BeSnSb2 (No. 122) / AMSET without the carriers' screening of phonons (r²SCAN's bands fitted to HSE06's, with spin-orbit coupling) / μe (AMSET, 600 K): 363 cm²/Vs / AMSET-calculated power factor (PF) at 600 K, maximised over electron concentration: 47.4 μW/(cm K²) / Seebeck coefficient calculated with AMSET at 600 K and an electron concentration of 10¹⁹ cm⁻³: -310 μV/K / peak dimensionless figure of merit for electron carriers at 600 K with an assumed phonon thermal conductivity κph: 1.44 / electron drift mobility along the second-best axis at T = 600 K from AMSET: 491 cm²/Vs / intrinsic electron–polar-phonon scattering rate at 600 K: 14.6 per ps
Y3AlTe4Se2 (No. 36), temperature: 900, bands: hse06, carriers: holes, doping: 19 / strained cells' levels (r²SCAN, without spin-orbit coupling) / hole deformation potential: 3.4 eV